Task: estimate the DFT (r2SCAN) result for ZrCd3 (I4/mmm).
Answer: formation energy per atom -0.09 eV/atom

Q: What does DFT (PBEsol) give for Ni3FeB2 (Fmm2) (uniaxial strain ε = +3% along [010]) (remark: not the ground state)?
A: The N(E) within ~0.2 eV of E_F is 0.804 states/eV per atom, the DOS spin polarization near E_F is -29.27 %, the largest atomic spin magnetic moment is 1.854 μ_B, the strain energy is 7.266 meV per atom and the applied uniaxial stress (σ > 0 for tension) is 8.832 GPa.